Simulation summary

* monoclinic Zn2Ge3O8 in Cc, monoclinic: r²SCAN bulk modulus B 186 GPa
* LiScRuTe in F-43m: r²SCAN bulk modulus B 119 GPa
* monoclinic KTlGa2S4 in C2/c, monoclinic: r2SCAN+rVV10 bulk modulus B 37 GPa
* Ca2CdO3 in Fddd: r²SCAN bulk modulus B 126 GPa